DFT results

Crystal & Symmetry & Case & Method & Theoretical lowest direct bandgap [eV] & observed \\
\hline
Ga5Al3Sb8 & P3m1, trigonal & - & DSH & 1.018 & - \\
Sr2SiGeO6 & P21, monoclinic & on the lattice of Ba2SiGeO6 & PBE0 & 6.112 & - \\
Sr2AsBr & R-3m, rhombohedral & +3.6% biaxial strain in the (0001) plane & PBE0 & 2.708 & - \\
MgCd5S2Te4 & P3m1, trigonal & at 6 GPa & evGW0@PBEsol & 1.009 & - \\
BaTaNO2 & P4mm, tetragonal & - & DD-r2SCANH & 3.176 & - \\
tin(II) oxide & Pmn21, orthorhombic & +1% biaxial strain in the (001) plane & HSE06 hybrid DFT & 2.892 & unstrained SnO (P4/nmm): smallest direct gap = 2.5 eV \\
K2TlVSe4 & I-42m & +1% uniaxial strain along [001] & DD-PBE0 & 2.451 & - \\
AgPbTeF & P4/nmm, tetragonal & at 3 GPa & r2SCAN meta-GGA & 1.847 & - \\
LiThNTe & R-3m & - & HSEsol+SOC & 1.593 & - \\
BeZn2CdTe4 & P-42m, tetragonal & - & GW (G0W0@PBE) & 2.275 & - \\
NaSrIrH6 & F-43m, cubic & - & HSE06 hybrid DFT & 4.760 & - \\
aluminium monotelluride & R-3m, rhombohedral & +1.5% biaxial strain in the (0001) plane, other dimensions held & GW (G0W0@PBEsol) & 2.089 & - \\